niobium cobalt silicide (NbCo<sub>2</sub>Si) (Fm-3m) was studied in GGA-PBEsol, where its average volume per atom equals 12 Å³ per atom.
Within MGGAC, Ge2 Si3 Sn3 (P3m1) (at 1 GPa) is found to have a D(E) averaged from about 0.2 eV below to about 0.2 eV above E<sub>F</sub> of 0.122 states/eV per atom.